Calculations on intermetallic CsLiSn2 (Fd-3m) with GLLB-SC yield a computed offset of the lowest direct bandgap above the fundamental bandgap with the GLLB-SC functional of 0.18 eV. Calculations on cesium silver titanium sulfide (CsAg3TiS4) (P-43m) with GLLB-SC yield a computed offset of the lowest direct bandgap above the fundamental bandgap with the GLLB-SC functional of 0.68 eV. Calculations on intermetallic LiHfIrSn (F-43m) with GLLB-SC yield a computed offset of the lowest direct bandgap above the fundamental bandgap with the GLLB-SC functional of 0.63 eV. Calculations on silver tantalum sulfide (AgTaS3) (Cmcm) with GLLB-SC yield a computed offset of the lowest direct bandgap above the fundamental bandgap with the GLLB-SC functional of 0.36 eV. Calculations on zinc blende GeSi with GLLB-SC yield a computed offset of the lowest direct bandgap above the fundamental bandgap with the GLLB-SC functional of 1.33 eV. With GLLB-SC, we obtain for barium silver rhenium oxide (Ba2AgReO6) (Fm-3m) a computed offset of the lowest direct bandgap above the fundamental bandgap with the GLLB-SC functional of 0.08 eV. Calculations on CsTl3F4 (Cm) with GLLB-SC yield a computed offset of the lowest direct bandgap above the fundamental bandgap with the GLLB-SC functional of 0.01 eV.